Task: estimate the r2SCAN+rVV10 with HSE06 band edges result for Ta(110) on a TiO2-terminated SrTiO₃(001) substrate.
Answer: barrier height ΦBn 0.07 eV

Q: What does r2SCAN+rVV10 give for a hexagonal NbN(101̄0)/cubic NiMnSb(100) junction?
A: The work of separation is 2.60 J/m2, the minimum distance across the interface d_min is 2.03 Å and the contact potential is 1.63 eV.

Task: estimate the r2SCAN with HSE06 band edges result for the Sb/4H-SiC(0001̄) contact (remark: this method failed its lab check).
Answer: barrier height ΦBn 1.97 eV and barrier height ΦBp 1.17 eV

Q: What does r2SCAN+rVV10 with HSE06 band edges give for hexagonal YSi₂(101̄1) on a monoclinic Ta₂O₅(100) substrate (remark: this method failed a lab check: a barrier's change between two metals on one substrate)?
A: The barrier height ΦBn is 0.31 eV and the barrier height ΦBp is 4.37 eV.

Q: What does r2SCAN+rVV10 give for an orthorhombic Sb₂Se₃(100)/orthorhombic CaZrO₃(001) junction?
A: The work of separation is 0.51 J/m2, the minimum distance across the interface d_min is 2.28 Å and the dipole potential step across the interface is 0.35 eV.

Q: What does r2SCAN+rVV10 with HSE06 band edges give for tetragonal MoO₂(100) on an orthorhombic LiC(101) substrate (remark: this method failed a lab check: a barrier's change between two metals on one substrate)?
A: The barrier height ΦBn is 3.66 eV and the barrier height ΦBp is 0.99 eV.

Task: estimate the r2SCAN+rVV10 result for a hexagonal YGa₂(101̄1)/orthorhombic ScGe(010) junction.
Answer: work of separation 1.69 J/m2, minimum distance across the interface d_min 2.69 Å and contact potential 1.28 eV

Q: What does r2SCAN meta-GGA give for the CaSi₂/H-terminated diamond(110) contact?
A: The interfacial energy σ is 0.23 J/m2.